1. monoclinic HfO2, pair made of interstitial oxygen and niobium substituting for hafnium, charge -2, spin 1/2, about C1 symmetry, nucleus: Nb with 8 O at 2.03 to 2.37 Å, part of the defect and with the most spin: DD-PBE0 on HSE06 geometries (remark: transition-metal guests' couplings missed their lab check; the orbital term is left out, and may be large) dipolar ⁹³Nb hyperfine coupling T (A∥ = A_iso + 2T) 99.2 MHz